Simulation summary

DFT (r2SCAN) gives cubic perovskite LaScO3 (space group Pm-3m) a heat of formation of -3.66 eV atom⁻¹.
PET-MAD-S 1.6 (machine-learned potential) gives Nb6IrAu (space group P-4m2, tetragonal) (superlattice period 2 + 2) a heat of formation of -0.29 eV atom⁻¹.
DFT (LDA) gives ZrHfTiPdSi4 (space group Pm) (2 + 2 superlattice) (remark: doubtful: it includes the strain energy of another functional's geometry) a heat of formation of -0.68 eV atom⁻¹.
DFT (PBE) gives ZrNbCN (space group P4mm, tetragonal) (superlattice period 4 + 4) (remark: doubtful: it includes the strain energy of another functional's geometry) a heat of formation of -1.11 eV atom⁻¹.
DFT (PBE) gives MgTlH3 (space group Pm-3m) a heat of formation of 0.07 eV atom⁻¹.
DFT (LDA) predicts that PdCl2 (space group C2/c, monoclinic) has a heat of formation of -0.65 eV atom⁻¹. As measured, PdCl2 (phase not stated) has a formation enthalpy of -45.4 kcal/mol (298 K).
MACE-MPA-0 (machine-learned potential) predicts that NaLiSb2Se4 (space group Pmm2, orthorhombic) (superlattice period 3 + 3) has a heat of formation of -0.63 eV atom⁻¹.
r2SCAN+rVV10 gives TiReS2TeSe (space group P3m1, trigonal) (superlattice period 1 + 1) (remark: doubtful: it includes the strain energy of another functional's geometry) a heat of formation of -0.66 eV atom⁻¹.